{"formula": "zinc metagermanate ilmenite", "case": "Pd_Zn, site fraction 1/8", "xc": "WC", "net spin moment of the cell [μB]": 2, "largest spin moment on one atom [μB]": 1.261}
{"formula": "cotunnite hafnium oxide", "case": "Ca_Hf, site fraction 1/16", "xc": "vdW-DF-cx", "remark": "doubtful: the moment doesn't fit the electron count, so bands are partly filled on this k-mesh", "net spin moment of the cell [μB]": 1.839, "largest spin moment on one atom [μB]": 0.330}
{"formula": "Cs2NaBiCl6 (cesium sodium bismuth chloride)", "sg": "Fm-3m", "case": "V_Cl^{0}, 30-atom supercell", "xc": "GGA-PBEsol", "net spin moment of the cell [μB]": 1, "largest spin moment on one atom [μB]": 0.323}
{"formula": "Sn3PtS3Se5", "sg": "P3m1", "case": "Bi_Pt, site fraction 1/4", "xc": "r²SCAN", "remark": "doubtful: the moment doesn't fit the electron count, so bands are partly filled on this k-mesh", "net spin moment of the cell [μB]": 0.778, "largest spin moment on one atom [μB]": 0.098}
{"formula": "Mg4Zn4S5Se3", "sg": "P3m1", "case": "P_Se (site 3 of 3), site fraction 1/9", "xc": "r²SCAN", "net spin moment of the cell [μB]": 1, "largest spin moment on one atom [μB]": 0.429}
{"formula": "Ba2RuFeO6", "sg": "Fm-3m", "case": "Mn substituting for Fe, 1 in 4", "xc": "HSE", "remark": "not the ground state; doubtful: the cells may be in different spin or electronic states, so their differences needn't come from the stated change", "net spin moment of the cell [μB]": 18.25}
{"formula": "rhombohedral bismuth ferrite", "case": "Au_Bi, site fraction 1/8", "xc": "r²SCAN", "net spin moment of the cell [μB]": 0.000, "largest spin moment on one atom [μB]": 3.880}
{"formula": "GeSe2 (germanium diselenide)", "sg": "Fdd2", "case": "Rh_Ge (site 2 of 2), site fraction 1/12", "xc": "GGA-PBEsol", "net spin moment of the cell [μB]": 1, "largest spin moment on one atom [μB]": 0.359}
{"formula": "Fr2MoOCl5", "sg": "I4mm", "case": "Mo_i^{0}, 36-atom supercell", "xc": "DD-r²SCANH", "net spin moment of the cell [μB]": 8, "largest spin moment on one atom [μB]": 2.233}
{"formula": "Ba3SrNb2O9", "sg": "P-3m1", "case": "Zr_Nb, site fraction 1/4", "xc": "GGA-PBEsol", "net spin moment of the cell [μB]": 0.904, "largest spin moment on one atom [μB]": 0.229}
{"formula": "CsHgAlF6", "sg": "P312", "case": "neutral Cs interstitial, 27-atom cell", "xc": "r²SCAN", "net spin moment of the cell [μB]": 1, "largest spin moment on one atom [μB]": 0.336}
{"formula": "In4Ga2PAs5", "sg": "Pmm2", "case": "V_As^{0} (site 5 of 5), 24-atom supercell", "xc": "HSE", "remark": "doubtful", "net spin moment of the cell [μB]": 0.000, "largest spin moment on one atom [μB]": 0.000}